Computed values

r2SCAN meta-GGA gives the V_{Mn}⁰ defect in Rh₃MnMg₂ in P4/mmm, #123 (24-atom simulation cell) a DOS within ~0.4 eV of E_F of 0.716 states/eV per atom, a spin polarization ratio near the Fermi energy of 8.73 %, a net spin magnetisation per cell of 3.639 μB and a max. atomic spin moment m_s of 3.958 μB. DFT (PBEsol) gives the Ge_{Si} defect in Ni₃Mn₂Si in P6₃/mmc, #194 (substituted fraction x = 1/6) a DOS within ~0.4 eV of E_F of 0.707 states/eV per atom, a spin polarization ratio near the Fermi energy of -23.81 %, a net spin magnetisation per cell of 47.79 μB and a max. atomic spin moment m_s of 3.491 μB. AM05 predicts that Ti₄Ge₂AlPb in P2/m, #10 has a DOS within ~0.4 eV of E_F of 0.584 states/eV per atom. vdW-DF2 predicts that La5Sn2Ge in Pbam has a DOS within ~0.4 eV of E_F of 1.027 states/eV per atom. OFR2 gives the V_{Si}⁰ defect in Ru₂GeSi in Fm3̄m, #225 (32-atom simulation cell) a DOS within ~0.4 eV of E_F of 0.326 states/eV per atom. r2SCAN meta-GGA predicts that a neutral B vacancy in YB in R-3m (28-atom cell) has a DOS within ~0.4 eV of E_F of 0.696 states/eV per atom. HSE06 hybrid DFT gives the Cu_{Ni} defect (next to 9 Ni and 3 Pd) in Ni₃Pd₃Co₄ in P3m1, #156 (16.7% Cu substitution) a DOS within ~0.4 eV of E_F of 0.415 states/eV per atom, a spin polarization ratio near the Fermi energy of -42.00 %, a net spin magnetisation per cell of 22.59 μB and a max. atomic spin moment m_s of 2.317 μB. DFT (PBEsol) gives the V_{Sc}⁰ defect (14-fold site) in Ga₂RuSc₄Mg in R3̄m, #166 (32-atom simulation cell) a DOS within ~0.4 eV of E_F of 0.502 states/eV per atom. DFT (PBEsol) gives Ir₃Nb in P6₃/mmc, #194 a DOS within ~0.4 eV of E_F of 0.413 states/eV per atom, a Hill shear modulus of 206.6 GPa, a Hill-averaged Young's modulus of 516.9 GPa, an elastic stiffness coefficient c11 of 636.4 GPa, an elastic stiffness coefficient c12 of 205.8 GPa and an elastic stiffness coefficient c13 of 183.2 GPa. DFT-LDA predicts that SrCaRh2Ge2 in P4mm has a DOS within ~0.4 eV of E_F of 0.593 states/eV per atom. r2SCAN+SOC gives the Hᵢ⁰ defect in SnLa₄AsS₂ in P2/m, #10 (32-atom simulation cell) a DOS within ~0.4 eV of E_F of 0.297 states/eV per atom. HSE06 hybrid DFT predicts that a neutral Sn interstitial in V2SnO6 in P-31m (27-atom cell) has a DOS within ~0.4 eV of E_F of 0.126 states/eV per atom, a spin polarization ratio near the Fermi energy of 99.99 %, a net spin magnetisation per cell of 10 μB and a max. atomic spin moment m_s of 1.324 μB. DFT (PBEsol) predicts that the Hᵢ⁰ defect in La₆CaTe₈ in I4/mmm, #139 (30-atom simulation cell) (remark: doubtful) has a DOS within ~0.4 eV of E_F of 0.421 states/eV per atom. r2SCAN+SOC predicts that the V_{S}⁰ defect in La₃Te₂S in P3̄m1, #164 (24-atom simulation cell) has a DOS within ~0.4 eV of E_F of 0.657 states/eV per atom. WC predicts that SnSi₃ in Pm, #6 has a DOS within ~0.4 eV of E_F of 0.124 states/eV per atom. r2SCAN meta-GGA gives the V_{Te}⁰ defect in USbTe in P4/nmm, #129 (24-atom simulation cell) a DOS within ~0.4 eV of E_F of 0.855 states/eV per atom, a spin polarization ratio near the Fermi energy of 74.26 %, a net spin magnetisation per cell of 22.93 μB and a max. atomic spin moment m_s of 2.714 μB. DFT (PBEsol) predicts that the Si_{Al} defect in AlHf₄Ge₇ in C2, #5 (substituted fraction x = 1/4) has a DOS within ~0.4 eV of E_F of 0.224 states/eV per atom. r2SCAN+SOC predicts that the Hg_{Zn} defect (site 3 of 3) in Zn₉Ca₂Sr in C2/m, #12 (substituted fraction x = 1/27) has a DOS within ~0.4 eV of E_F of 0.391 states/eV per atom. HSE06 hybrid DFT predicts that the Sb_{Mo} defect in Ir₃Mo in P6₃/mmc, #194 (substituted fraction x = 1/6) has a DOS within ~0.4 eV of E_F of 0.449 states/eV per atom. r2SCAN meta-GGA gives the Fe_{Cu} defect (site 1 of 5) in Cu₅Ni₂Co₃ in P3m1, #156 (5% Fe substitution) a DOS within ~0.4 eV of E_F of 0.697 states/eV per atom, a spin polarization ratio near the Fermi energy of -56.33 %, a net spin magnetisation per cell of 29.59 μB and a max. atomic spin moment m_s of 3.058 μB. HSEsol predicts that CoTa₂ in I4/mcm, #140 has a DOS within ~0.4 eV of E_F of 0.636 states/eV per atom. HISS gives the Co_{Ni} defect (4-fold site) in Ni₅AuTe₈ in I4̄m2, #119 (substituted fraction x = 1/10) a DOS within ~0.4 eV of E_F of 0.427 states/eV per atom. DFT (PBEsol) gives the Ag_{Rh} defect (site 2 of 2) in Rh₆HfSb in P4/mmm, #123 (substituted fraction x = 1/24) a DOS within ~0.4 eV of E_F of 0.768 states/eV per atom. BEEF-vdW predicts that Ga₂CuSc in P4/mmm, #123 has a DOS within ~0.4 eV of E_F of 0.511 states/eV per atom.